Computed values

compound & space group & method & remark & calculated absorption onset energy minus bandgap [eV] & absorption threshold for vertical transitions at α = 10 μm⁻¹ [eV] & α_dir(589 nm) [per μm] & theoretical maximum power conversion efficiency of a 0.5 μm thick solar cell from direct absorption [%] \\
\hline
HgP2 & R3m & r2SCAN+rVV10 shifted to the HSE06 gap & - & 0.30 & 1.21 & 42 & 19.2 \\
C28H20N6 & P-1 & r2SCAN+rVV10 shifted to the HSE06 gap & - & 0.16 & 4.16 & 0.00 & 5.2 \\
Ba5Sb2O2 & P4/mmm & r2SCAN+rVV10 shifted to the HSE06 gap & - & 0.24 & 1.98 & 11 & 24.4 \\
FeTaMoO6 & P4_2nm & r2SCAN+U shifted to the HSE06 gap & - & 0.81 & 2.68 & 0.18 & 15.3 \\
PbAc2I2 & R-3m & r2SCAN shifted to the HSE06 gap + spin-orbit coupling & - & 0.32 & 0.81 & 14 & 8.8 \\
AgHfSi2O7 & C2 & r2SCAN shifted to the HSE06 gap & - & 0.08 & 2.19 & 0.00 & 18.1 \\
FrMnP & P4/nmm & r2SCAN+rVV10 shifted to the HSE06 gap & - & 0.03 & 1.93 & 26 & 31.8 \\
ZnFeGeO4 & P4122 & r2SCAN+U shifted to the HSE06 gap & - & 1.48 & 5.07 & 0.00 & 1.7 \\
NiNbO4 & P2/c & r2SCAN+U shifted to the HSE06 gap & - & 0.36 & 1.89 & 22 & 19.7 \\
Ag3VSeS3 & R3m & r2SCAN+rVV10 shifted to the HSE06 gap & - & 0.41 & 2.36 & 1.1 & 16.1 \\
C14H10Li2O6 & P21/c & r2SCAN+rVV10 shifted to the HSE06 gap & - & 0.11 & 1.96 & 11 & 22.5 \\
Cs4Ge3Br10 & I4/mmm & r2SCAN+rVV10 shifted to the HSE06 gap & - & 0.00 & 2.13 & 9.9 & 32.5 \\
Ca2EuSbBr3 & P4/mmm & r2SCAN+rVV10 shifted to the HSE06 gap & - & 0.01 & 1.93 & 8.6 & 29.5 \\
SrPrCuSe2S & Cmcm & r2SCAN shifted to the HSE06 gap & 4f levels left out & 0.67 & 3.36 & 0.00 & 10.3 \\
Ba3Mo2O8 & C2 & r2SCAN+U shifted to the HSE06 gap & - & 0.13 & 5.20 & 0.00 & 10.9 \\
Hg3Te2I2 & C2/c & r2SCAN+rVV10 shifted to the HSE06 gap & - & 0.04 & 2.68 & 0.00 & 16.5 \\
C18H15ClN4O2 & P-1 & r2SCAN+rVV10 shifted to the HSE06 gap & - & 0.03 & 2.29 & 0.00 & 18.5 \\
Rb4RhGeCl12 & P4/mmm & r2SCAN+rVV10 shifted to the HSE06 gap & - & 0.66 & 2.21 & 0.92 & 13.6 \\
K2Tc3S6 & C2/c & r2SCAN shifted to the HSE06 gap & - & 0.11 & 2.20 & 6.2 & 23.7 \\
V3MoO6 & R3 & r2SCAN+U shifted to the HSE06 gap & - & 0.21 & 2.46 & 0.90 & 17.9 \\
NaAg5Br6 & C2/m & r2SCAN+rVV10 shifted to the HSE06 gap & - & 1.56 & 4.28 & 0.00 & 0.5 \\
Sr4ScMoO8 & P2/m & r2SCAN+U shifted to the HSE06 gap & - & 1.91 & 3.54 & 0.20 & 12.2 \\
AgIrS2 & P6_3/mmc & r2SCAN shifted to the HSE06 gap & - & 0.30 & 2.34 & 0.00 & 16.5 \\
NaBiIn4S8 & R3m & r2SCAN+rVV10 shifted to the HSE06 gap & - & 1.25 & 2.91 & 2.0 & 6.3 \\